Computed values

Calculations on LiCaO2 (P4/mmm, tetragonal) with PBEsol yield a heat of formation of -2.03 eV atom⁻¹. With SCAN, we obtain for Ag3Cu2In (P-6m2) (remark: doubtful: it includes the strain energy of another functional's geometry) a heat of formation of 0.14 eV atom⁻¹. With LDA, we obtain for LiPO3 (R-3c, rhombohedral) (remark: doubtful: it includes the strain energy of another functional's geometry) a heat of formation of -2.34 eV atom⁻¹. In the lab, LiPO3 (monoclinic, P2/c) shows a formation enthalpy of -1254.8 kJ/mol (298 K). Calculations on TiMoN (P3m1) with PBE (remark: doubtful: it includes the strain energy of another functional's geometry) yield a heat of formation of -0.82 eV atom⁻¹. With r²SCAN, we obtain for Cd3Mg4O7 (R-3m, rhombohedral) a heat of formation of -2.18 eV atom⁻¹. With WC, we obtain for HgCdSTe (Pmm2, orthorhombic) (remark: doubtful: it includes the strain energy of another functional's geometry) a heat of formation of -0.32 eV atom⁻¹. With PET-OMAD-S (machine-learned potential), we obtain for SnSi11 (Cm) a heat of formation of 0.05 eV atom⁻¹. Calculations on Re2NbTa (C2/m, monoclinic) with PBEsol yield a heat of formation of -0.17 eV atom⁻¹.